DFT results

| crystal | space group | case | functional | remark | result |
|---|---|---|---|---|---|
| orthorhombic BaZn2As2 | - | Al_Zn defect, Wyckoff position 4c at (0.05, 0.25, 0.62), growth conditions giving the defect its lowest formation energy | r2SCAN with HSE06 band edges | further charges may be stable | E_f(q = +1, E_F = E_VBM) -0.13 eV; E_f(q = 0, E_F = E_VBM) 0.64 eV |
| VCo2Ni | R-3m | (01-12) surface, ending in VCo over 2 Ni and, on the other side, ending in 2 Co over VNi | r2SCAN | - | mean surface excess energy per unit area 2.61 J/m2; average tensile surface stress (τ_11 + τ_22)/2 1.6 N/m |
| La4N2Se3 | C2/c | Zr_La defect, at (0.16, 0.42, 0.57), Wyckoff 8f, defect E_form minimized over allowed chemical potentials | r2SCAN+rVV10 with HSE06 band edges | further charges may be stable | E_f(q = +1, E_F = E_VBM) -0.62 eV; E_f(q = -1, E_F = E_VBM) 4.46 eV |
| (001) LaAgIn2 surface | Cmcm | outermost layer a half-occupied layer of In, subsurface LaAg | r2SCAN | - | workfunction 3.69 eV |